With HSE06, we obtain for a Ge vacancy near the interface of SiO2 on Si0.75Ge0.25(001) strained to Si (7.7 Å into the Si0.75Ge0.25 from interface 1, at a site bonded to 1 Ge + 3 Si) (remark: one site in one model; not converged with the cell's size; this method missed its lab check; includes rebonding) a vertical CTL from q = -1 to q = -2 with respect to the Si₀.₇₅Ge₀.₂₅ VBM of 0.98 eV, a reorganisation energy released in charge state -2 after vertical charge transition from -1 of 0.33 eV, a vertical CTL from q = -2 to q = -1 with respect to the Si₀.₇₅Ge₀.₂₅ VBM of 0.46 eV, a reorganisation energy released in charge state -1 after vertical charge transition from -2 of 0.18 eV and a ΔQ = (Σ m_i ΔR_i²)^½ between charge states -1 and -2 of 3.5 amu^½ Å.
With HSE06, we obtain for a Ge vacancy near the interface of pseudomorphic Si0.75Ge0.25 on Si(001) (7.6 Å into the Si0.75Ge0.25 from interface 1, at a site bonded to 2 Ge + 2 Si) (remark: one site in one model; one charge is only metastable; this method missed its lab check) a vertical CTL from q = +2 to q = +1 with respect to the Si₀.₇₅Ge₀.₂₅ VBM of -0.02 eV, a reorganisation energy released in charge state +1 after vertical charge transition from +2 of 0.16 eV, a vertical CTL from q = +1 to q = +2 with respect to the Si₀.₇₅Ge₀.₂₅ VBM of -0.27 eV, a reorganisation energy released in charge state +2 after vertical charge transition from +1 of 0.09 eV and a ΔQ = (Σ m_i ΔR_i²)^½ between charge states +2 and +1 of 3.5 amu^½ Å.